First-principles data

PBE+U gives EuCa<sub>9</sub>Zn<sub>5</sub>As<sub>10</sub> (Cm) a largest spin moment on one atom of 6.740 μB. r2SCAN meta-GGA gives Ag<sub>6</sub>MnFe<sub>2</sub>O<sub>6</sub> (C2/c) a net moment of 0.00 μB per atom. r2SCAN meta-GGA predicts that NbMo<sub>3</sub> (Cmmm) (under uniaxial strain of +2% in the [010] direction) has a lattice constant a of 3.175 Å, a lattice constant b of 4.604 Å, a lattice constant c of 8.923 Å, a density of 9.695 g/cm³, a mean distance to the nearest neighbour of 2.714 Å and a shortest distance from Nb to its first shell of neighbours of 2.785 Å. MS2 predicts that MnVAs<sub>2</sub>Br<sub>2</sub> (Pm) has a net moment of 0.69 μB per atom. Tersoff (force field) predicts that GeSi4 (R3m) (+3% uniaxial strain along [0001], other dimensions held) has an energy relative to the unstrained cell of 10.26 meV/atom and a uniaxial stress, positive in tension of 5.236 GPa. PBEsol+D3(BJ) predicts that SnGeO4 (Cmmm) (+2% biaxial strain in the (001) plane, other dimensions held) has an energy relative to the unstrained cell of 10.56 meV/atom and a mean in-plane stress, positive in tension of 7.245 GPa. rev-vdW-DF2 predicts that PbGe<sub>2</sub>SnTe<sub>5</sub> (P3m1) (+2% isotropic strain within the (0001) plane) has a volume of 30.7 Å³ per atom. PET-OMat-S (machine-learned potential) predicts that Ga5PAs4 (R3m) (+1% biaxial strain in the (0001) plane) has a volume of 23.6 Å³ per atom. AM05 gives double perovskite MgPb<sub>2</sub>TeO<sub>6</sub> (Fm-3m) (+1.5% isotropic strain within the (001) plane) a mean electron mass of 0.47 electron masses. r2SCAN meta-GGA gives SnGeSi<sub>2</sub>Se<sub>8</sub> (Pmmm) a density of states within about 0.4 eV of the Fermi level of 0.334 states/eV per atom. GFN1-xTB (tight binding) gives GaAl<sub>2</sub>As<sub>3</sub> (P3m1) (+1.6% axial strain along [1-100] at fixed cross-section) an energy relative to the unstrained cell of 1.875 meV/atom and a uniaxial stress, positive in tension of 1.655 GPa. r2SCAN meta-GGA gives Ca<sub>2</sub>TiSnO<sub>6</sub> (Pmm2) a lowest optical phonon at the zone centre (negative if imaginary) of 67.83 cm⁻¹. MACE-MPA-0 (machine-learned potential) predicts that Sn2Ge5Si5 (P3m1) (+1% uniaxial strain along [11-20]) has an energy relative to the unstrained cell of 0.638 meV/atom and a uniaxial stress, positive in tension of 0.852 GPa. GGA-PBEsol predicts that In4As3Sb (Cm) has an energy of formation of -0.15 eV per atom. PBE+D3(BJ) gives ordered HfS<sub>1.5</sub>Se<sub>0.5</sub> (P3m1) a density of 6.541 g/cm³, a mean distance to the nearest neighbour of 2.558 Å, a lattice constant a of 3.631 Å, a lattice constant c of 23.66 Å and a mean distance from the Hf site to its 6 nearest neighbours of 2.569 Å. PET-OMat-S (machine-learned potential) predicts that Sn<sub>2</sub>GePb<sub>5</sub> (P3m1) (under uniaxial strain of +1.5% in the [0001] direction) has a volume of 39.5 Å³ per atom.